GGA-PBEsol predicts that Ag1 Hg1 Li1 S3 Sn1 Te1 in P1 has a shear modulus (Hill average) of 14.69 GPa, a Young's modulus (Hill average) of 39.42 GPa, a highest zone-centre vibration of the computed cell of 368.9 cm⁻¹, an energy of mixing from Ag2HgSnS3Te and Li2HgSnS3Te in the Cm structure of -2.302 meV/atom, a Poisson's ratio (Hill average) of 0.342 and a longitudinal speed of sound in a polycrystal of 3.348 km/s.
r²SCAN predicts that calcium pyrovanadate in C2/m has a shear modulus (Hill average) of 31.81 GPa, a Young's modulus (Hill average) of 84.17 GPa, a Poisson's ratio (Hill average) of 0.323, a longitudinal speed of sound in a polycrystal of 6.348 km/s, a transverse speed of sound in a polycrystal of 3.246 km/s and an elastic Debye temperature of 441.9 K.
PET-OMAD-S (machine-learned potential) gives Mo1 W6 in C2/m a shear modulus (Hill average) of 115.1 GPa, a Young's modulus (Hill average) of 305.0 GPa, a Poisson's ratio (Hill average) of 0.325, a longitudinal speed of sound in a polycrystal of 4.943 km/s, a transverse speed of sound in a polycrystal of 2.517 km/s and an elastic Debye temperature of 335.7 K.
Stillinger-Weber (force field) gives Hg1 Se2 Zn1 in Cm a shear modulus (Hill average) of 22.47 GPa, a Young's modulus (Hill average) of 59.74 GPa, a highest zone-centre vibration of the computed cell of 318.1 cm⁻¹, a Poisson's ratio (Hill average) of 0.329, a longitudinal speed of sound in a polycrystal of 3.564 km/s and a transverse speed of sound in a polycrystal of 1.798 km/s.
SevenNet-0 (machine-learned potential) gives Ca1 Ga2 Pt3 in P6/mmm a shear modulus (Hill average) of 34.39 GPa, a Young's modulus (Hill average) of 95.61 GPa, an elastic constant C11 of 178.3 GPa, an elastic constant C12 of 115.7 GPa, an elastic constant C13 of 124.7 GPa and an elastic constant C33 of 230.8 GPa.
MACE-MPA-0 (machine-learned potential) gives PdNi4In in F-43m a shear modulus (Hill average) of 56.49 GPa, a Young's modulus (Hill average) of 151.4 GPa, an elastic constant C11 of 220.4 GPa, an elastic constant C12 of 126.2 GPa, an elastic constant C44 of 63.77 GPa and a Poisson's ratio (Hill average) of 0.340.
PET-MAD-S 1.6 (machine-learned potential) gives Ir3ZnGa2 in P4/mmm a shear modulus (Hill average) of 98.00 GPa, a Young's modulus (Hill average) of 255.1 GPa, an elastic constant C11 of 351.8 GPa, an elastic constant C12 of 149.1 GPa, an elastic constant C13 of 144.5 GPa and an elastic constant C33 of 346.1 GPa.
PET-OMAD-S (machine-learned potential) predicts that CsCdAs in P4/nmm has a shear modulus (Hill average) of 13.30 GPa, a Young's modulus (Hill average) of 32.71 GPa, an elastic constant C11 of 50.00 GPa, an elastic constant C12 of 7.89 GPa, an elastic constant C13 of 11.82 GPa and an elastic constant C33 of 25.24 GPa.
SevenNet-l3i5 (machine-learned potential) gives Hf2 N4 Zr3 in P3̄m1 (remark: doubtful: the cell is unstable against strain in DFT) a shear modulus (Hill average) of 97.07 GPa, a Young's modulus (Hill average) of 253.6 GPa, an elastic constant C11 of 383.4 GPa, an elastic constant C12 of 156.0 GPa, an elastic constant C13 of 148.1 GPa and an elastic constant C33 of 307.1 GPa.
PET-OMat-S+D3(BJ) (machine-learned potential) gives cesium strontium chloride in P4/mbm a shear modulus (Hill average) of 9.38 GPa, a Young's modulus (Hill average) of 24.58 GPa, an elastic constant C11 of 28.35 GPa, an elastic constant C12 of 16.26 GPa, an elastic constant C13 of 14.26 GPa and an elastic constant C33 of 53.14 GPa.
SevenNet-l3i5+D3(BJ) (machine-learned potential) predicts that Ag1 Au1 Cs2 F6 in I4/mmm has a shear modulus (Hill average) of 9.04 GPa, a Young's modulus (Hill average) of 23.50 GPa, an elastic constant C11 of 34.95 GPa, an elastic constant C12 of 18.43 GPa, an elastic constant C13 of 12.56 GPa and an elastic constant C33 of 24.47 GPa.
PET-OMAD-S (machine-learned potential) gives Ag2 Ga1 In1 Y4 in R3̄m a shear modulus (Hill average) of 27.16 GPa, a Young's modulus (Hill average) of 71.55 GPa, an elastic constant C11 of 106.2 GPa, an elastic constant C12 of 51.42 GPa, an elastic constant C13 of 37.93 GPa and an elastic constant C33 of 120.3 GPa.
MACE-MPA-0 (machine-learned potential) gives Ba4SnP in P4/mmm a shear modulus (Hill average) of 8.79 GPa, a Young's modulus (Hill average) of 23.62 GPa, an elastic constant C11 of 40.99 GPa, an elastic constant C12 of 25.11 GPa, an elastic constant C13 of 12.03 GPa and an elastic constant C33 of 46.74 GPa.
GAM gives In3AlGa2As3Sb3 in P31m a shear modulus (Hill average) of 25.91 GPa, a Young's modulus (Hill average) of 63.89 GPa, a highest zone-centre vibration of the computed cell of 293.2 cm⁻¹, an energy of mixing from InGaAsSb and InAlAsSb in the P3m1 structure of 0.290 meV/atom, a Poisson's ratio (Hill average) of 0.233 and a Vickers hardness (empirical estimate) of 3.913 GPa.
SevenNet-0 (machine-learned potential) predicts that AgGe2As3 in Cc has a shear modulus (Hill average) of 7.85 GPa, a Young's modulus (Hill average) of 22.43 GPa, a highest zone-centre vibration of the computed cell of 219.7 cm⁻¹, a Poisson's ratio (Hill average) of 0.428, a longitudinal speed of sound in a polycrystal of 3.458 km/s and a transverse speed of sound in a polycrystal of 1.223 km/s.
PET-OMat-S (machine-learned potential) predicts that Fe1 Ni2 in I4/mmm has a shear modulus (Hill average) of 83.44 GPa, a Young's modulus (Hill average) of 214.0 GPa, an elastic constant C11 of 315.9 GPa, an elastic constant C12 of 39.76 GPa, an elastic constant C13 of 130.3 GPa and an elastic constant C33 of 245.3 GPa.
AM05 gives KLi2Sb in Pmmn a shear modulus (Hill average) of 11.13 GPa, a Young's modulus (Hill average) of 27.24 GPa, a highest zone-centre vibration of the computed cell of 393.0 cm⁻¹, a Poisson's ratio (Hill average) of 0.224, a longitudinal speed of sound in a polycrystal of 3.448 km/s and a transverse speed of sound in a polycrystal of 2.056 km/s.
PET-MAD-S 1.6 (machine-learned potential) gives N2 Te3 Y4 in C2/m a shear modulus (Hill average) of 31.42 GPa, a Young's modulus (Hill average) of 79.34 GPa, a Poisson's ratio (Hill average) of 0.263, a longitudinal speed of sound in a polycrystal of 4.258 km/s, a transverse speed of sound in a polycrystal of 2.417 km/s and an elastic Debye temperature of 269.1 K.
PET-MAD-S 1.6 (machine-learned potential) predicts that Al1 Se8 W4 in F4̄3m (remark: doubtful: the cell is unstable against strain in DFT) has a shear modulus (Hill average) of 48.29 GPa, a Young's modulus (Hill average) of 123.8 GPa, an elastic constant C11 of 147.7 GPa, an elastic constant C12 of 67.58 GPa, an elastic constant C44 of 54.71 GPa and a Poisson's ratio (Hill average) of 0.281.
CHGNet 0.3.0+D3(BJ) (machine-learned potential) predicts that Rb2VF2Cl4 in C2/m has a shear modulus (Hill average) of 5.79 GPa, a Young's modulus (Hill average) of 15.38 GPa, a Poisson's ratio (Hill average) of 0.328, a longitudinal speed of sound in a polycrystal of 2.753 km/s, a transverse speed of sound in a polycrystal of 1.394 km/s and an elastic Debye temperature of 159.4 K.
EAM (force field) predicts that Fe2Pd2Ni5 in C2/m has a shear modulus (Hill average) of 52.14 GPa, a Young's modulus (Hill average) of 139.9 GPa, a highest zone-centre vibration of the computed cell of 261.1 cm⁻¹, a Poisson's ratio (Hill average) of 0.342, a longitudinal speed of sound in a polycrystal of 4.795 km/s and a transverse speed of sound in a polycrystal of 2.349 km/s.
MACE-MPA-0 (machine-learned potential) predicts that Al4 Ni1 Rh5 in P4/mmm has a shear modulus (Hill average) of 93.69 GPa, a Young's modulus (Hill average) of 242.9 GPa, an elastic constant C11 of 297.0 GPa, an elastic constant C12 of 149.0 GPa, an elastic constant C13 of 158.0 GPa and an elastic constant C33 of 267.5 GPa.
SevenNet-0 (machine-learned potential) predicts that Al3 Co2 Ni3 in Amm2 (remark: doubtful: it relaxed to a cell whose proportions differ from the given one's by over 8%) has a shear modulus (Hill average) of 46.31 GPa, a Young's modulus (Hill average) of 126.7 GPa, a highest zone-centre vibration of the computed cell of 361.9 cm⁻¹, an energy of mixing from Co5Al3 and Ni5Al3 in the Cmmm structure of 26.63 meV/atom, a Poisson's ratio (Hill average) of 0.368 and a longitudinal speed of sound in a polycrystal of 5.760 km/s.
SevenNet-l3i5 (machine-learned potential) gives yttrium indium oxide in Pnma a shear modulus (Hill average) of 52.57 GPa, a Young's modulus (Hill average) of 140.7 GPa and a Poisson's ratio (Hill average) of 0.338.
PET-OMat-S (machine-learned potential) predicts that Al2 N4 Sc1 Y1 in R3m has a shear modulus (Hill average) of 125.3 GPa, a Young's modulus (Hill average) of 309.6 GPa, an elastic constant C11 of 379.6 GPa, an elastic constant C12 of 125.5 GPa, an elastic constant C13 of 72.64 GPa and an elastic constant C33 of 457.6 GPa.
MACE-MPA-0 (machine-learned potential) gives Co2Pd2Ni in I4mm a shear modulus (Hill average) of 75.21 GPa, a Young's modulus (Hill average) of 198.5 GPa, an elastic constant C11 of 301.7 GPa, an elastic constant C12 of 86.69 GPa, an elastic constant C13 of 161.2 GPa and an elastic constant C33 of 230.2 GPa.
LDA gives Ba2 H2 Te1 in I4/mmm a shear modulus (Hill average) of 20.60 GPa, a Young's modulus (Hill average) of 52.68 GPa, an elastic constant C11 of 84.64 GPa, an elastic constant C12 of 21.59 GPa, an elastic constant C13 of 28.71 GPa and an elastic constant C33 of 44.20 GPa.
LDA gives Pb3 Se4 Zn1 in Pm3̄m a shear modulus (Hill average) of 32.18 GPa, a Young's modulus (Hill average) of 82.23 GPa, a highest zone-centre vibration of the computed cell of 121.6 cm⁻¹, a Poisson's ratio (Hill average) of 0.278, a longitudinal speed of sound in a polycrystal of 3.546 km/s and a transverse speed of sound in a polycrystal of 1.968 km/s.
PET-OMat-S (machine-learned potential) gives Mg2RhAl3 in R-3m a shear modulus (Hill average) of 54.74 GPa, a Young's modulus (Hill average) of 137.9 GPa, an elastic constant C11 of 155.4 GPa, an elastic constant C12 of 58.08 GPa, an elastic constant C13 of 55.89 GPa and an elastic constant C33 of 218.9 GPa.
MACE-MPA-0+D3(BJ) (machine-learned potential) predicts that wolframite-type GaTaO4 in P2/c has a shear modulus (Hill average) of 85.07 GPa, a Young's modulus (Hill average) of 222.5 GPa and a Poisson's ratio (Hill average) of 0.308.
PET-OMAD-S (machine-learned potential) gives Nb1 W3 in Immm a shear modulus (Hill average) of 97.86 GPa, a Young's modulus (Hill average) of 260.6 GPa, a Poisson's ratio (Hill average) of 0.331, a longitudinal speed of sound in a polycrystal of 4.831 km/s, a transverse speed of sound in a polycrystal of 2.426 km/s and an elastic Debye temperature of 320.9 K.
SevenNet-0 (machine-learned potential) gives Ba6 F2 N1 O3 in C2/m a shear modulus (Hill average) of 22.66 GPa, a Young's modulus (Hill average) of 59.21 GPa, a Poisson's ratio (Hill average) of 0.307, a longitudinal speed of sound in a polycrystal of 3.848 km/s, a transverse speed of sound in a polycrystal of 2.032 km/s and an elastic Debye temperature of 236.8 K.